Simulation summary

Within DFT-r2SCAN, CuMn2InTe4 (space group I-42m) is found to have a magnetization M of 0.00 Bohr magnetons per atom. AgCo<sub>6</sub>Ni (space group P4/mmm) (at 9 GPa) was studied in r²SCAN+rVV10, where its magnetization M equals 1.49 Bohr magnetons per atom. Within DFT-HSE06, AgCl<sub>6</sub>KRu (space group P312) is found to have a magnetization M of 0.22 Bohr magnetons per atom. rock salt NiO (spins alternating (111) planes) was studied in DFT-PBEsol, where its magnetization M equals 0.00 Bohr magnetons per atom. Within DFT-PBEsol, Co<sub>10</sub>Ta<sub>5</sub>V (space group Immm) (-1.5% biaxial strain in the (001) plane) is found to have a magnetization M of 0.00 Bohr magnetons per atom. Within MS-PBEl, Ge<sub>2</sub>LaMnPd (space group I-4m2) (spins parallel) is found to have a magnetization M of 0.79 Bohr magnetons per atom. Within HSE06+D3(BJ), MnF6 (space group R-3) is found to have a magnetization M of 0.14 Bohr magnetons per atom. UFe4C4 (space group I4/m) was studied in optB88-vdW, where its magnetization M equals 0.41 Bohr magnetons per atom. Cd<sub>2</sub>MnO<sub>6</sub>Re (space group Fm-3m) was studied in DFT-r2SCAN (remark: doubtful), where its magnetization M equals 0.26 Bohr magnetons per atom. Li<sub>5</sub>O<sub>4</sub>Ru (space group C2/m) was studied in DFT-PBEsol, where its magnetization M equals 0.30 Bohr magnetons per atom. Within MS1, Hf2ZrVN4 (space group Pmmm) (on the lattice of Hf2ZrTiN4) is found to have a magnetization M of 0.27 Bohr magnetons per atom. SeV (space group P6<sub>3</sub>/mmc) was studied in HISS (remark: not the ground state), where its magnetization M equals 1.50 Bohr magnetons per atom. Within DFT-PBEsol, AsN<sub>2</sub>U<sub>2</sub> (space group P-3m1) is found to have a magnetization M of 0.55 Bohr magnetons per atom. Co<sub>3</sub>Fe<sub>2</sub>Pt (space group P-3m1) (-2.4% uniaxial strain along [0001]) was studied in DFT-PBEsol, where its magnetization M equals 1.74 Bohr magnetons per atom. Fe<sub>2</sub>MnNi<sub>2</sub>Pt (space group P4mm) (-1% biaxial strain in the (001) plane) was studied in DFT-PBEsol (remark: doubtful), where its magnetization M equals 0.00 Bohr magnetons per atom. TaOsAgO6 (space group P312) was studied in rMS-RPBEl, where its magnetization M equals 0.22 Bohr magnetons per atom. Co<sub>8</sub>Ti (space group I4/mmm) was studied in DFT-PBEsol, where its magnetization M equals 1.15 Bohr magnetons per atom. Fe<sub>6</sub>In<sub>2</sub>Pb<sub>3</sub>Sn (space group Imm2) (at 3 GPa) was studied in optB86b-vdW (remark: not the ground state), where its magnetization M equals 0.99 Bohr magnetons per atom. Within DFT (LDA), Br<sub>2</sub>CrFGa (space group P4/mmm) (spins ferromagnetic) is found to have a magnetization M of 0.80 Bohr magnetons per atom. Within DFT-PBEsol, AlMnRuZr (space group F-43m) (+1.6% uniaxial strain along [001]) is found to have a magnetization M of 0.49 Bohr magnetons per atom. Mn<sub>2</sub>NiPd<sub>3</sub> (space group C2/m) (-2.4% uniaxial strain along [010]) was studied in AM05, where its magnetization M equals 1.53 Bohr magnetons per atom. Within SOGGA, Al<sub>4</sub>Co<sub>3</sub> (space group I4/mmm) is found to have a magnetization M of 0.35 Bohr magnetons per atom. Within DFT-HSE06, CrNi<sub>9</sub>Ru<sub>2</sub> (space group P4/mmm) is found to have a magnetization M of 1.38 Bohr magnetons per atom. Within r²SCAN+rVV10, Cu4P2O9 (space group Pnma) (on the lattice of Ni4P2O9) is found to have a magnetization M of 0.27 Bohr magnetons per atom.